amorphous InGaZnO4, Ga atom (bonded to 5 O; 3.38 Å from the defect) at an O vacancy holding two H (charge 0; as two H on metals; the missing O was bonded to 2 In and 1 Zn; nearest metals In at 2.0 Å, In at 2.4 Å, Zn at 3.2 Å, Ga at 3.3 Å and Ga at 3.6 Å)
functional: r²SCAN
remark: such values missed their lab check; a learned potential made the glass; the sign means little, as η is near 1
C_Q (e²qQ/h) of ⁷¹Ga: -17.7 MHz
EFG asymmetry parameter η: 0.91

amorphous SiO2 surface with an OH density of 4.1 nm⁻², MoOCl4 adsorbed on a full inhibitor layer of acetic acid (bound by AcOH + OH* → C2H3O2* + H2O; 3.4 per nm²), less one molecule per cell,, supercell area of 1.45 nm²
functional: r2SCAN+rVV10
remark: one patch of a glass that a learned potential made; the slab has a lower form
d_min(Mo_molecule–O_inhibitor): 2.29 Å
Δz of the precursor's Mo from the undisturbed layer's top heavy atom, positive above it: 0.6 Å
net Bader charge on the adsorbed molecule: -0.05 e

sinoite (Si2N2O), H–vacancy defect pair (H_{i}–V_{N}), charge +1, spin 1/2, about C1 symmetry, nucleus: Si with 1 O at 1.66 Å and 3 N at 1.71 to 1.72 Å, 3.1 Å from the atom with the most spin
functional: HSE06
remark: this charge is never the stable one
∫(ρ↑ − ρ↓) dV over the atom's Voronoi cell: 0.005 electrons
s contribution to the site's PAW-sphere spin magnetisation: 0.002 electrons
Np↑ − Np↓ in the atom's PAW sphere: 0.003 electrons
Nd↑ − Nd↓ in the atom's PAW sphere: 0.001 electrons

Mo(110), with half a layer of O in threefold hollows (2×1), surface Mo atom (bonded to O and 10 Mo, and to F of the adsorbate; 1.1 Å below the adsorbate-free surface's top heavy atom; one of 2 alike) beside adsorbed atomic F, coverage 0.89 per nm²
functional: r2SCAN ΔSCF on r2SCAN+rVV10 geometries
remark: its lab check passed, but had no case like this
Mo 3d5/2 XPS peak position on a Fermi-referenced binding-energy scale calibrated with one measured line: 228.14 eV
ΔBE(Mo 3d5/2) vs. the substrate peak: 0.24 eV
initial-state Mo 3d5/2 chemical shift referenced to the substrate signal: 0.39 eV
final-state contribution to the Mo 3d5/2 core-level shift relative to the substrate peak: -0.15 eV

C2* on O-precovered Ru(0001), 7.9 O nm⁻², A = 1.02 nm²
functional: optB88-vdW//rev-vdW-DF2
remark: the same calculation in rev-vdW-DF2 missed its lab check on clean surfaces; the layer rearranges into a higher form than its reference, and a lower one may exist
ΔEf [CH4(g)/H2(g) reference]: 4.31 eV
change in E_ads with respect to the pristine surface (positive = less strongly bound): 1.27 eV

amorphous indium-zinc oxide (1:1 In:Zn), In atom (neighbours O at 2.04, 2.13, 2.16, 2.25 and 2.33 Å; nearest metal Zn at 3.01 Å; 5.35 Å from the defect) at an O vacancy (charge +1; the missing O was bonded to 2 In and 1 Zn; nearest metals In at 2.0 Å, Zn at 2.1 Å, In at 2.3 Å, In at 3.1 Å and Zn at 3.8 Å)
functional: HSE06 on r2SCAN geometries
remark: not checked against measurements; a learned potential made the glass; it may ionize in a larger cell; this method's Ga and In couplings were 30 to 70% too small in two measured radicals; the isotropic part lacks core polarization; this form is never the stable one in HSE06
isotropic hyperfine parameter a for In-115: 63.9 MHz
¹¹⁵In A-tensor principal value (smallest by absolute value): 62.5 MHz
¹¹⁵In HFCC (intermediate-magnitude principal component): 63.0 MHz
¹¹⁵In hyperfine coupling tensor principal component (largest in magnitude): 66.2 MHz

(Al, F) co-doped rutile TiO2 with 1 Al replacing Ti and 1 F replacing O in 8 formula units, (110) film commensurately strained to a RuO2 substrate, minimum-energy configuration among those examined, Cm symmetry, ideal rutile axes ordered a ≤ b
functional: r2SCAN+rVV10
remark: not checked against measurements; undoped rutile TiO2 comes out much too soft; includes local shifts around the defects
average Ti polar off-centering along a: 0.012 Å
average polar displacement of Ti along b: 0.012 Å
average c-axis polar displacement of titanium atoms: 0.139 Å

reaction of the HF2⁻ anion with TiF3–OTi(OH)3 (model compound for TiO2) that cleaves the Ti–O linkage in water, 3 additional explicit waters, etchant concentration 1 mol/L, via initial coordination of the entering group to the metal
functional: LC-ωPBE-D3(BJ)/SMD//B3LYP-D4
remark: this method missed its lab check; includes the metal's uptake of water; the metal may hold too few waters; forms with a further bridge, which can be much lower, were left out
Gibbs free energy of association of the separated reactants into the reactant complex at 25 °C: -21.8 kJ mol⁻¹
first transition-state free energy with respect to infinitely separated reactants (titanium–fluorine bond formation and hydrogen transfer, 25 °C): 0.5 kJ mol⁻¹
Gibbs free energy at 25 °C of intermediate Int1 (after the metal binds a new ligand other than water, before bond cleavage) referenced to the infinitely separated reactants: -38.4 kJ mol⁻¹
relative Gibbs energy of TS2 (Ti-F formation and H transfer, 25 °C, separated reactants = 0): -18.1 kJ mol⁻¹
ΔG(separated reactants → Int2) at 25 °C, with the bond still intact and a new ligand other than water on the metal: -55.6 kJ mol⁻¹
Gibbs free energy of TS3 (H transfer) relative to the separated reactants at 25 °C: -49.2 kJ mol⁻¹